| Formula | Case | Theory | Pd–P nearest-neighbour bond length for charge -2 [Å] | off-center distance of the Pd dopant, charge state -2 [Å] | Pd–P nearest-neighbour bond length for charge -3 [Å] | off-center distance of the Pd dopant, charge state -3 [Å] |
|---|---|---|---|---|---|---|
| GaP | Ga-site Pd (Pd_Ga) | HSE | 2.32 | 0.05 | 2.28 | 0.02 |